Simulation summary

When the gas-phase abstraction Co(tmeda)Cl2 + NH2 → Co(CH3N(CH3)CH2CHN(CH3)CH3)Cl2 + NH3 (tmeda: tetramethylethylenediamine) is calculated with ωB97X-D3(BJ) (remark: spin-contaminated), the Hirshfeld partial charge on the Co atom of the first product is 0.24 e.